Computed values

LAK gives interstitial O in a stack of amorphous HfO2 and amorphous SiO2 between TiN(001) electrodes with 1.7 more O per nm² (4.2 Å from the electrode's outer plane at interface 1 (with the amorphous HfO2), in the amorphous HfO2, 8.6×10¹³ per cm²) (remark: one site in one model; the defect moves or rebonds away from this site) a Bader electron transfer from the defect to the electrode of -0.93 and an oxygen Bader charge of -1.31 e.